Computed values

Within r2SCAN ΔSCF on r2SCAN+rVV10 geometries, a C atom (in a molecule with no bond to the surface; bonded to O and Ru; one of 3 alike) of intact adsorbed tricarbonyl(2,3-dimethylbutadiene)ruthenium on a-Al$_2$O$_3$ with OH coverage of 7.2 nm⁻² (coverage 0.90 per nm²) (remark: its lab check passed, but had no case like this; one small patch, and a learned potential made the glass; the surface is metastable, as it has a lower form) is found to have a core-level C 1s binding energy (from the vacuum level of the adsorbate-free surface, calibrated to one measured line) of 292.84 eV.